| Crystal | System | Functional | Remark | Gibbs energy change under standard-state conditions at 25 °C [kJ mol⁻¹] |
|---|---|---|---|---|
| aqueous conversion of [In(C2H3N3)(OH)(H2O)4]²⁺ (octahedral, singlet, ligand bound by 1 ring N, protonated at ring N) to [In(C2H3N3)(OH)(H2O)5]²⁺ (pentagonal bipyramidal, singlet, ligand bound by 1 ring N, protonated at ring N) | balanced by liquid water; ligand, in any protonation state: 1,2,4-triazole | ωB97M-V/SMD//B3LYP-D4 with no outer waters | not checked against measurements | 6.3 |